Computed values

Crystal  Space group  Functional  Result
Nb₂CuSi₂  Immm, orthorhombic  r2SCAN  electrical resistivity of a square nanowire 8 nm wide at 300 K (r2SCAN, with any SOC correction) 32.0 μΩ-cm; τ_Drude (300 K, r2SCAN, SOC-corrected where applicable) 11.4 fs; Ziman resistivity ρ_e-ph at T = 77 K (r²SCAN plus SOC correction, if any) 2.87 μΩ-cm; r2SCAN plasma energy including any spin-orbit correction 4.28 eV; relative increase in electron-phonon resistivity with temperature at 300 K in r²SCAN (spin-orbit correction included, if any) 0.385 % per K; ratio of the resistivity along the least conductive direction to that along the most conductive 1.57
(023)-oriented LiNb₂O₅ surface  Cmcm, orthorhombic  r2SCAN  ionisation energy 3.36 eV